DFT results

NiPdSi2(110) slab in Pmm2, #25, t_film = 4.6 Å
functional: r²SCAN
work function Φ: 4.87 eV